{"formula": "Pt₃RhTa", "sg": "C2/c", "xc": "r2SCAN", "mean Bader basin volume (Ta) [Å³]": 11.8, "mean Bader basin volume (Rh) [Å³]": 14.5, "mean Bader basin volume (Pt) [Å³]": 16.7}
{"formula": "Hf₂N (dihafnium nitride)", "sg": "P4₂/mnm", "xc": "r2SCAN", "mean Bader basin volume (Hf) [Å³]": 17.2, "mean Bader basin volume (N) [Å³]": 11.7}
{"formula": "Y₅Sb₃F", "sg": "P6₃/mcm", "xc": "r2SCAN", "mean Bader basin volume (Y) [Å³]": 17.7, "mean Bader basin volume (Sb) [Å³]": 38.1, "mean Bader basin volume (F) [Å³]": 14.9}
{"formula": "CoAu3(NH3)6(CN)6·2H2O", "sg": "P-1", "xc": "r2SCAN+rVV10", "mean Bader basin volume (Co) [Å³]": 7.8, "mean Bader basin volume (Au) [Å³]": 27.7, "mean Bader basin volume (C) [Å³]": 11.7, "mean Bader basin volume (O) [Å³]": 16.7, "mean Bader basin volume (N) [Å³]": 16.4, "mean Bader basin volume (H) [Å³]": 3.0}
{"formula": "Zn₂AsCl", "sg": "I-42d", "xc": "r2SCAN", "mean Bader basin volume (Zn) [Å³]": 16.6, "mean Bader basin volume (As) [Å³]": 30.8, "mean Bader basin volume (Cl) [Å³]": 29.1}
{"formula": "HfFeGe", "sg": "Pnma", "xc": "r2SCAN", "mean Bader basin volume (Hf) [Å³]": 14.2, "mean Bader basin volume (Fe) [Å³]": 13.6, "mean Bader basin volume (Ge) [Å³]": 19.4}
{"formula": "ZnRu₄Ta₃", "sg": "Pmmm", "xc": "r2SCAN", "mean Bader basin volume (Ta) [Å³]": 13.0, "mean Bader basin volume (Ru) [Å³]": 17.7, "mean Bader basin volume (Zn) [Å³]": 11.5}
{"formula": "Zn₂₂Fe₃", "sg": "C2/m", "xc": "r2SCAN", "mean Bader basin volume (Fe) [Å³]": 12.6, "mean Bader basin volume (Zn) [Å³]": 14.2}
{"formula": "GaAg₂Mg", "sg": "P4/mmm", "xc": "r2SCAN", "mean Bader basin volume (Mg) [Å³]": 6.0, "mean Bader basin volume (Ag) [Å³]": 21.9, "mean Bader basin volume (Ga) [Å³]": 19.2}
{"formula": "SnIn₂Rh₂NiLa₃", "sg": "Amm2", "xc": "r2SCAN", "mean Bader basin volume (La) [Å³]": 22.0, "mean Bader basin volume (Ni) [Å³]": 17.6, "mean Bader basin volume (Rh) [Å³]": 25.0, "mean Bader basin volume (In) [Å³]": 23.3, "mean Bader basin volume (Sn) [Å³]": 24.5}
{"formula": "V₄Hf₂Ge₃C₃", "sg": "C2/c", "xc": "r2SCAN", "mean Bader basin volume (Hf) [Å³]": 12.5, "mean Bader basin volume (V) [Å³]": 9.3, "mean Bader basin volume (Ge) [Å³]": 19.5, "mean Bader basin volume (C) [Å³]": 11.7}
{"formula": "GaCd₂Ca₃", "sg": "P-3m1", "xc": "r2SCAN", "mean Bader basin volume (Ca) [Å³]": 15.5, "mean Bader basin volume (Cd) [Å³]": 37.1, "mean Bader basin volume (Ga) [Å³]": 38.4}